formula; space group; system; method; electronic density of states near the Fermi level (within about 0.4 eV) [states/eV per atom]
trinickel silicide (Ni₃Si); Pm3̄m; -; r2SCAN meta-GGA; 0.605
Ca₂PtAuN (calcium platinum gold nitride); P4/mmm; sulfur at the nitrogen position (S_N), substitution level 1/8; EV93; 0.412
intermetallic Ca₄PdAg; P4/mcc; -; MS1; 0.634
Pt2SeS2Te; P1; -; optB88-vdW; 0.257
intermetallic PtPd₆Ag; Fm3̄m; cadmium at the palladium position (Cd_Pd), substitution level 1/24; HSE06 hybrid DFT; 0.876
Pt₂Si₃ (platinum silicide); P6₃/mmc; rhodium at the silicon position (Rh_Si) (6-fold site), Rh doping level: 16.7%; HSE06 hybrid DFT; 0.301
Y₂PTe; R3m; -; LDA (VWN); 0.438
Ba2Au3SnSb4; C222; -; DFT (PBEsol); 0.338